| Compound | Method | Remark | Result |
|---|---|---|---|
| cubic Mg3NF3(100)/hexagonal BN(0001) interface | r²SCAN+rVV10 | - | work of separation per unit area 0.405 J/m2; minimum atom–atom distance between film and substrate 1.65 Å; interfacial dipole -0.434 eV |
| hexagonal SrAg5(11-21)/hexagonal Ru(0001) interface, fit 3 | r²SCAN+rVV10 | - | work of separation per unit area 2.65 J/m2; minimum atom–atom distance between film and substrate 2.68 Å; Φ(SrAg5) − Φ(Ru) -1.42 eV |
| tetragonal In(101)/cubic Cu(111) interface, fit 2 | r²SCAN+rVV10 | - | work of separation per unit area 2.03 J/m2; minimum atom–atom distance between film and substrate 2.54 Å; Φ(In) − Φ(Cu) -0.938 eV |
| cubic YMg(100)/tetragonal AlInAs2(100) [zincblende (110)] interface, fit 2 | r²SCAN+rVV10 | this method failed a lab check: work of separation | work of separation per unit area 2.31 J/m2 |
| hexagonal TaB2(10-12)/cubic BP(110) interface | r²SCAN+rVV10 | this method failed a lab check: work of separation | work of separation per unit area 2.51 J/m2 |
| rhombohedral RbTmS2(0001)/rhombohedral Bi2Se3(0001) interface | r²SCAN+rVV10 | - | work of separation per unit area 0.297 J/m2; minimum atom–atom distance between film and substrate 3.67 Å; interfacial dipole -2.60 eV |
| orthorhombic Hf3AlN(001)/orthorhombic ScAlN2(100) [wurtzite (11-20)] interface | r²SCAN+rVV10 | this method failed a lab check: work of separation | work of separation per unit area 2.53 J/m2 |
| P42/mnm Ti2N(210) on P-6m2 MoC(10-10), fit 2 | r²SCAN+rVV10 | - | work of separation per unit area 5.30 J/m2; minimum atom–atom distance between film and substrate 1.95 Å; Φ(Ti2N) − Φ(MoC) -1.27 eV |
| F-43m AlSb(111)B on P63/mmc MoS2(0001) | r²SCAN+rVV10 | - | work of separation per unit area 0.442 J/m2; minimum atom–atom distance between film and substrate 2.37 Å; interfacial dipole -0.0258 eV |
| rhombohedral KLaO2(10-14)/hexagonal InN(10-10) interface, fit 4 | r²SCAN+rVV10 | - | work of separation per unit area 1.14 J/m2; minimum atom–atom distance between film and substrate 2.14 Å; interfacial dipole -2.25 eV |
| P213 PtAl(111) on P63/mmc NbSe2(0001) | r²SCAN+rVV10 | - | work of separation per unit area 1.49 J/m2; minimum atom–atom distance between film and substrate 2.57 Å; Φ(PtAl) − Φ(NbSe2) -1.03 eV |
| hexagonal LaSeF(0001)/hexagonal MoSe2(0001) interface | r²SCAN+rVV10 | - | work of separation per unit area 0.223 J/m2; minimum atom–atom distance between film and substrate 3.37 Å; interfacial dipole -0.0835 eV |
| orthorhombic V2B3(010)/tetragonal Ba2HfS4(001) interface | r²SCAN+rVV10 | this method failed a lab check: work of separation | work of separation per unit area 1.40 J/m2 |
| monoclinic YTaO4(11-1)/cubic CaO(100) interface | r²SCAN+rVV10 | - | work of separation per unit area 1.17 J/m2; minimum atom–atom distance between film and substrate 2.01 Å; interfacial dipole 2.36 eV |
| tetragonal Ag2BaGeS4(001)/orthorhombic Ag3PS4(100) interface | r²SCAN+rVV10 | - | work of separation per unit area 0.620 J/m2; minimum atom–atom distance between film and substrate 2.54 Å; interfacial dipole -0.108 eV |
| tetragonal LaCuOSe(100)/cubic GeTe(100) interface, fit 2 | r²SCAN+rVV10 | - | work of separation per unit area 0.666 J/m2; minimum atom–atom distance between film and substrate 2.62 Å; interfacial dipole -0.324 eV |
| cubic ScAs(100)/tetragonal BaO2(001) interface, fit 2 | r²SCAN+rVV10 | this method failed a lab check: work of separation | work of separation per unit area 0.645 J/m2 |
| cubic Li(100)/tetragonal FePt(001) interface | r²SCAN+rVV10 | - | work of separation per unit area 3.16 J/m2; minimum atom–atom distance between film and substrate 2.57 Å; Φ(Li) − Φ(FePt) -2.06 eV |
| cubic PrHg(110)/cubic Dy2O3(110) interface | r²SCAN+rVV10 | this method failed a lab check: work of separation | work of separation per unit area 2.01 J/m2 |
| Fdd2 Ba3P4(110) on Fm-3m KF(100) | r²SCAN+rVV10 | - | work of separation per unit area 0.296 J/m2; minimum atom–atom distance between film and substrate 2.66 Å; interfacial dipole 1.17 eV |
| Fm-3m SrSe(100) on I4/mcm SrS2(001) | r²SCAN+rVV10 | - | work of separation per unit area 0.446 J/m2; minimum atom–atom distance between film and substrate 3.14 Å; interfacial dipole -0.242 eV |
| Ru(0001) coating on CaMoO4(001) | r²SCAN+rVV10 | this method failed a lab check: a work of adhesion's change between two substrates | interface separation energy 1.13 J/m2; min(W_sep, 2γ_metal) 1.13 J/m2; wetting angle θ 131 degrees |
| rhombohedral CuGaO2(01-12)/cubic AgI(100) interface, fit 2 | r²SCAN+rVV10 | - | work of separation per unit area 0.361 J/m2; minimum atom–atom distance between film and substrate 2.57 Å; interfacial dipole -0.519 eV |
| cubic CoGa(110)/rhombohedral InGaZnO4(11-20) interface | r²SCAN+rVV10 | this method failed a lab check: work of separation | work of separation per unit area 1.48 J/m2 |